Computed values

We ran r2SCAN on orthorhombic Y2RuRhZn (space group Imm2, orthorhombic) and found that its rhodium electric field gradient (Vzz) is -12.8 ×10²¹ V/m², its EFG asymmetry parameter η at the Rh site is 0.71, its zinc electric field gradient (Vzz) is 9.08 ×10²¹ V/m², its EFG asymmetry parameter η at the Zn site is 0.46, its magnitude of the Zn quadrupole coupling constant is 26.8 MHz and its frequency of the uppermost Zn NQR line is 7.74 MHz.